When an F atom (bonded to Si; accepting an H bond from O) of intact adsorbed SiF2 on am-SiO$_2$ with a surface OH concentration of 4.1 per nm² (coverage 0.69 per nm²) is calculated with PBEsol ΔSCF on r²SCAN+rVV10 geometries (remark: not checked against measurements; one small patch, and a learned potential made the glass; the surface is metastable, as it has a lower form; at best metastable, as a reacted form is lower), the core-level F 1s binding-energy shift (relative to F bonded to Si in gaseous SiF2) is -1.84 eV.
We ran transition-state theory on rev-vdW-DF2//r²SCAN+rVV10 on bis(cyclopentadienyl)dihydridomolybdenum adsorbed on a full inhibitor layer of acetic acid (bound by AcOH → C2H3O* + O* + ½ H2; 3.9 per nm²), less one molecule per cell, on clean (110) surface of molybdenum (1.54 nm² cell) (remark: not checked against measurements; with estimated vibrations) and found that its Arrhenius activation energy of molecular desorption (250 °C) is 1.16 eV, its log10 of the rate constant of molecular desorption in s⁻¹ (150 °C) is 4.7, its log10 of the rate constant of molecular desorption in s⁻¹ (250 °C) is 7.4 and its log10 of the rate constant of molecular desorption in s⁻¹ (350 °C) is 9.1.
When vacancy-compensated Y-doped Pca2₁ Hf$_{0.5}$Zr$_{0.5}$O$_2$, Y on 6.25% of cation sites and vacancies on 1.56% of O sites ((001) film at -2% biaxial strain, one quasi-random Hf15Zr15Y2O63 cell, uniform polarization reversal through the tetragonal structure) is calculated with r²SCAN+rVV10 (remark: this method missed its lab check; real films switch at far lower fields), the intrinsic coercive field from the path's steepest slope (forward) is 10.5 MV/cm and the intrinsic coercive field from the path's steepest slope (backward) is 7.5 MV/cm.
When a C$_{O}$ center in β-Ga$_2$O$_3$ (on the O site with 3 Ga neighbours at a mean 1.91 Å, net spin 0 μB at charge +4 and 1 μB at charge +3, in a metastable form at charge +4) is calculated with HSE06 (remark: it has rearranged away from the named sites; one charge is never the lowest (negative U); an unsure charge correction; such barriers missed their lab check, and real ones can be far lower), the Marcus capture barrier (electron capture at charge +4) is 0.03 eV.
When a surface Ti atom (bonded to 5 N, and to N of the adsorbate; level with the adsorbate-free surface's top heavy atom; one of 2 alike) beside the adsorbed product of the step SiMe2(NMe2)2 → SiMe2(NMe2)* + NMe2* on bare TiN(100) (coverage 0.86 per nm²) is calculated with RPBE ΔSCF on r²SCAN+rVV10 geometries (remark: its lab check passed, but had no case like this; its calibration, in a metal, may not carry over; the product may have lower forms), the core-level Ti 2p3/2 binding energy (from the Fermi level, calibrated to one measured line) is 454.96 eV.
We ran r²SCAN+rVV10 on the reaction HF(g) → HF(surface, split or whole) on HF-adsorbed fluorinated rutile TiO$_2$(110) (rearranged, terminal + bridging F, 5.2 HF/nm²) (1.15 nm² cell) (remark: not checked against measurements; a rebuilt layer, which a real surface needn't reach; sensitive to the slab's thickness) and found that its mean reaction energy (from zero up to this coverage) is -1.01 eV and its mean reaction energy (from 3.5 per nm² up to this coverage) is -1.12 eV.
We ran RPBE-D3//r²SCAN+rVV10 on acetone adsorbed on a free monolayer of MoS2 (coverage 0.72 per nm², intact) (remark: not checked against measurements) and found that its adsorption energy (negative if bound) is -0.35 eV.
When a surface Ru atom (bonded to 6 Al and 4 Ru, and to Ga of the adsorbate; level with the adsorbate-free surface's top heavy atom; one of 2 alike) beside reacted GaEt3 (split into C2H5Ga (on Al and Ru) and 2 × C2H5 (on Ru)) on RuAl(110) (clean surface) (coverage 1.00 per nm²) is calculated with r²SCAN ΔSCF on r²SCAN+rVV10 geometries (remark: its lab check passed, but had no case like this; other products may be lower), the core-level Ru 3d5/2 binding-energy shift (relative to the substrate's own line) is 0.01 eV, the initial-state part of the Ru 3d5/2 shift (relative to the substrate's own line) is 0.06 eV and the final-state (screening) part of the Ru 3d5/2 shift (relative to the substrate's own line) is -0.05 eV.
We ran CCSD(T)//ωB97X-D3(BJ) on the gas-phase dissociative electron attachment e⁻ + AlCl3(OH2) → AlCl2(OH2)⁻ (as loosely held pieces) + Cl (remark: not checked against measurements) and found that its thermochemical threshold energy at 0 K is 3.30 eV.
We ran r²SCAN+rVV10 on an isolated slab with 8 metal-atom layers built from bulk P21/c HfO$_2$ in the (011) orientation (with 3 H2O taken up on each face per 37 Å² cell) (remark: not checked against measurements) and found that its effective coordination number in cation layer 1 (counted from the surface, mean of both faces) is 6.6, its effective coordination number in cation layer 2 (counted from the surface, mean of both faces) is 6.5, its effective coordination number in cation layer 3 (counted from the surface, mean of both faces) is 6.7 and its effective coordination number in cation layer 4 (counted from the surface, mean of both faces) is 6.7.
When the gas-phase reaction Ge(NEtMe)2 → Ge(NHMe)(NEtMe) + C2H4 is calculated with PBE0-D3(BJ) (remark: not checked against measurements), the reaction enthalpy at 298 K is 81.6 kJ/mol and the reaction entropy at 298 K and 1 bar is 178 J/(mol K).
We ran RPBE//rev-vdW-DF2 on the elementary step *SiClF$_3$ → *SiF$_3$ + *Cl on the Si/Ti-terminated (131) facet of TiSi$_2$ (C54 structure, a < b < c) (remark: not checked against measurements) and found that its reaction energy (each species adsorbed separately) is -1.58 eV.
We ran r²SCAN+rVV10 on a t-Hf$_{0.5}$Zr$_{0.5}$O$_2$ (101) slab in vacuum (P42/nmc, 2 cation layers) (indexed on a 3.6 × 3.6 × 5.2 Å cell, Hf and Zr in alternate planes, with 4 H2O taken up on each face per 45 Å² cell) (remark: not checked against measurements) and found that its surface stress along the cell's 7.16 Å edge (positive if tensile) is -1.04 N/m, its surface stress perpendicular to the cell's 7.16 Å edge (positive if tensile) is 1.43 N/m and its magnitude of the shear surface stress along the cell's 7.16 Å edge is 0.00 N/m.
When Fe_Al substitutional defect at the 180° DW on (21$\bar{3}$0) in wz-AlN (an IDB* with a kink every 2½ cells, whose step moves those kinks, charge 0, one defect per 82 Å² of wall) is calculated with LDA on r²SCAN+rVV10 geometries (remark: not checked against measurements), the barrier for the wall to step through the defect (easier direction) is 0.882 eV, the barrier for the wall to step through the defect (harder direction) is 0.885 eV, the highest overall climb for the wall to pass the defect (easier direction) is 1.043 eV, the highest overall climb for the wall to pass the defect (harder direction) is 1.069 eV and the barrier for the same area of wall without the defect is 0.977 eV.
We ran PBE0-D3(BJ)//ωB97X-D3(BJ) on the reaction SiF(OH)$_2$(g) → SiF(OH)(g) + OH(g) (remark: not checked against measurements) and found that its bond dissociation energy at 0 K is 3.43 eV.
When Co(CH$_2$CHCH)(ads) on CoSi$_2$(111) with Si termination is calculated with rev-vdW-DF2, the shortest bond from adsorbate Co to surface Si is 2.29 Å, the shortest bond from adsorbate Co to surface Co is 2.57 Å, the shortest bond from adsorbate C to surface Si is 1.87 Å, the longest Co-C bond length within the adsorbate is 2.14 Å, the longest C-H bond length within the adsorbate is 1.10 Å and the C-C bond length within the adsorbate is 1.42 Å.